Calculated properties

Calculations on ClCsO<sub>4</sub>PbSi<sub>2</sub> in #164 with r2SCAN yield a volumetric mass density of 3.71 g cm⁻³, an energy above the lowest-energy combination of other phases of 139 meV atom⁻¹, a cohesive energy of 5.21 eV atom⁻¹ and an electronic density of states at the Fermi level N(E<sub>F</sub>) of 0.02 per eV per atom. Calculations on KMo<sub>4</sub>S<sub>6</sub>Se<sub>2</sub> in #2 with r2SCAN yield a volumetric mass density of 4.26 g cm⁻³, an energy above the lowest-energy combination of other phases of 51 meV atom⁻¹, a cohesive energy of 4.48 eV atom⁻¹ and an electronic density of states at the Fermi level N(E<sub>F</sub>) of 0.18 per eV per atom.